Calculated properties

monoclinic In2CaTe2S2 (C2)
functional: GAM
remark: doubtful: it includes the strain energy of another functional's geometry
energy of mixing from CaIn2Te4 and CaIn2S4 in the I422 structure: 11.88 meV/atom

cubic V7Ge (Pm-3), In dopant on a Ge site, 1 in 4
functional: HSE06
density of states within about 0.4 eV of the Fermi level: 0.718 states/eV per atom

NpNi2Ge2 (I4/mmm)
functional: PBEsol
remark: not the ground state
magnetic moment: 0.74 μB per atom

orthorhombic Ge3Si (Pmm2), (010) facet, 13.0 Å film, hydrogen-capped
functional: HSE06
computed smallest direct gap: 0.997 eV